compound & case & method & remark & result \\
\hline
clean (001)-oriented C54 TiSi$_{2}$ surface & surface Si atom (bonded to 2 Si and 4 Ti, and to C of the adsorbate; 0.1 Å above the adsorbate-free surface's top heavy atom) beside intact adsorbed CF3, coverage 0.64 per nm² & r2SCAN+rVV10 & the thin slab distorts; the surface is metastable, as it has a lower form & shortest Si–Si bond length 2.49 angstrom; longest Si–Si bond length 2.56 angstrom; min. Si-Ti bond distance 2.60 angstrom; longest Si–Ti bond length 2.95 angstrom; Si–C bond length to the adsorbate 1.98 angstrom \\
clean p(2×2)-reconstructed Si$_{0.5}$Ge$_{0.5}$(100) surface with asymmetric dimers & surface Si atom (bonded to 2 Si and Ge, and to O of the adsorbate; 0.6 Å below the adsorbate-free surface's top heavy atom) beside intact adsorbed acetylacetone (enol), coverage 0.82 per nm² & r2SCAN+rVV10 & one random arrangement of the alloy & shortest Si–Si bond length 2.35 angstrom; longest Si–Si bond length 2.37 angstrom; d(Si–Ge) 2.42 angstrom; Si–O bond length to the adsorbate 1.69 angstrom \\